BLYP run on CaCu4In2Sn (R-3m) (remark: doubtful: it includes the strain energy of another functional's geometry) finished: energy of formation = 0.02 eV per atom
r²SCAN run on SrLiSn (P-6m2) finished: energy of formation = -0.60 eV per atom
MACE-MPA-0 (machine-learned potential) run on PdSnBiSb (Pm) (remark: doubtful: it relaxed to a cell whose proportions differ from the given one's by over 8%) finished: energy of formation = -0.02 eV per atom
rVV10 run on Ni7Ge (P-6m2) finished: energy of formation = -0.07 eV per atom